Simulation summary

* A15 V3As in Pm-3n, (310) surface: PBEsol surface energy 2.66 J m-2
* 8H-ZnS: G₀W₀@r2SCAN (with r2SCAN's spin-orbit coupling added) calculated spin-orbit-corrected G0W0 minimum direct gap 3.73 eV, calculated E_g,dir − E_g (G0W0+SOC) 0.00 eV
* ordered AuIn0.5Ga0.5O2 in P-3m1: r2SCAN mean atomic volume 13.3 Å³/atom
* Hg2CdTe2S in Cmc2_1, (010) surface plane: r2SCAN+rVV10 surface energy 0.30 J m-2
* Zr5Te4 in I4/m, (110) surface: r2SCAN surface energy 0.50 J m-2
* Pd4Cu5Si in P-1: r2SCAN magnetic moment per atom 0.00 μ_B/atom
* ordered Ba3W0.875Mo0.125O6 in Fm-3m: HSE06 theoretical density 6.56 g/cm3, ΔE vs. competing phases 102 meV atom⁻¹
* hexagonal perovskite Ba5Nb4O15: r2SCAN theoretical density 6.23 g/cm3, ΔE vs. competing phases -42 meV atom⁻¹, cohesive energy E_c 6.46 eV per atom
* Sc2OsRh in Fm-3m, neutral Rh vacancy, Rh-rich: r2SCAN formation energy E_f 2.42 eV
* 4H-SiC, chromium dopant on a silicon site: r2SCAN, against HSE06's band edges defect donor level below the conduction band edge 2.64 eV, deepest defect level measured from the nearest band edge 0.50 eV, acceptor ionization energy 2.68 eV
* NdNiIn4 in Cmcm, (010) surface plane: r2SCAN (remark: on (010), with the saddle 0.23 eV below the gas) activation barrier E_a for dissociative adsorption of H2O(g) calculated with the r2SCAN functional 0.00 eV
* Y3Rh2Si3 in Cmcm: r2SCAN calculated VBM–CBM gap 0.00 eV
* moganite (SiO2) in C2/c: r2SCAN magnetic moment per atom 0.00 μ_B/atom
* Na2Al2Si3O10 in Fdd2: r2SCAN formation energy -2.94 eV per atom [observed: Na2Al2Si3O10 (phase not stated): formation enthalpy = -1242 kcal/mol (298 K)]
* BiScSe in P4/nmm: r2SCAN mean atomic volume 25.7 Å³/atom
* Sc4N3 in C2/m: r2SCAN formation energy -1.88 eV per atom